Calculated properties

Formula  Space group  Case  Method  Remark  Surface energy [J/m²]
InN  F-43m  (111) surface  r2SCAN+rVV10  -  2.4
Ba8Hf3Ta4O24  I4/mmm  (103) surface  DFT (r2SCAN)  perhaps lowered by a distortion  1.4
Cd$_{4}$Ta$_{3}$SbO$_{14}$(11$\bar{2}$0) surface  R$\bar{3}$m  -  DFT (r2SCAN)  -  2.1
MgRh$_{3}$Be intermetallic  Pm$\bar{3}$m  (100) surface  r2SCAN+rVV10  perhaps lowered by a distortion  1.3
tungsten rhenium beryllium silicide WReBe$_{3}$Si  P6$_{3}$mc  (11$\bar{2}$0) surface  DFT (r2SCAN)  -  2.2
CaMnPt$_{6}$Al$_{2}$ intermetallic  I4/mmm  (101) surface  DFT (r2SCAN)  -  1.4
Ta$_{7}$Ru$_{16}$Al$_{9}$ intermetallic  Fm$\bar{3}$m  (331) surface  DFT (r2SCAN)  -  3.1
beryllium scandium aluminum oxide Be$_{2}$Sc$_{2}$Al$_{4}$O$_{11}$  C2/c  (510) surface  DFT (r2SCAN)  -  1.5
LiCaMg3N3  R3m  (10-14) surface  r2SCAN+rVV10  may be polar  1.2
Cs$_{14}$Ag$_{7}$Bi$_{6}$AuCl$_{42}$(011) surface  P$\bar{1}$  -  DFT (r2SCAN)  -  0.2
K2BaO2  P-3m1  (0001) surface  DFT (LDA)  -  0.1
Ni$_{5}$Pd intermetallic  Cmmm  (131) surface  DFT (r2SCAN)  -  1.9
hafnium zirconium carbide HfZrC  P3m1  (01$\bar{1}$3) surface  DFT (r2SCAN)  -  1.9
Ho$_{2}$ScHfRe$_{4}$Os$_{4}$(20$\bar{2}$1) surface  P3m1  -  DFT (r2SCAN)  -  2.6
Li9RhPt6Al20  C2/m  (42-3) surface  r2SCAN+rVV10  -  1.3
Rb2MgZn2Si2H10  C2/m  (100) surface  DFT (r2SCAN)  -  0.2
ordered Mg$_{0.5}$Zn$_{0.5}$Se(001) surface  P$\bar{4}$m2  -  DFT (r2SCAN)  -  0.6
beta-PbO$_{2}$(100) surface  P4$_{2}$/mnm  -  r2SCAN+rVV10  -  1.2
platinum arsenide Pt$_{2}$As  P6$_{3}$/mmc  (0001) surface  DFT (r2SCAN)  -  1.2
cesium tin selenide Cs$_{2}$SnSe$_{3}$  C2/m  (001) surface  r2SCAN+rVV10  -  0.2
lanthanum germanide La$_{3}$Ge$_{2}$  R$\bar{3}$  (0001) surface  DFT-PBEsol  -  0.8
YScGa$_{4}$ intermetallic  Imm2  (112) surface  DFT (r2SCAN)  -  1.1
AgSc$_{31}$Se$_{32}$S$_{16}$(21$\bar{2}$) surface  P$\bar{1}$  -  DFT (r2SCAN)  -  0.5
NaYSiO$_{4}$(201) surface  Pnma  -  DFT (r2SCAN)  -  1.1
Ni2CuSi  Fm-3m  (111) surface, no spin  DFT (r2SCAN)  -  2.0
CaLaGe3  Cmcm  (150) surface  DFT (r2SCAN)  -  0.7
RhPt6Ge  Cmcm  (191) surface  DFT (r2SCAN)  -  1.6
TaPt$_{2}$ intermetallic  Cmcm  (130) surface  DFT (r2SCAN)  -  2.2
CaNb2Ir2  I4/mmm  (104) surface  DFT (r2SCAN)  -  1.8
ZnInGeAs$_{3}$(51$\bar{2}$) surface  Cm  -  r2SCAN+rVV10  -  0.8
InAs$_{3}$O$_{9}$(001) surface  P2$_{1}$/c  -  DFT (r2SCAN)  -  0.5
Al$_{3}$O$_{4}$(OH)  P$\bar{1}$  (010) surface  DFT (r2SCAN)  -  0.9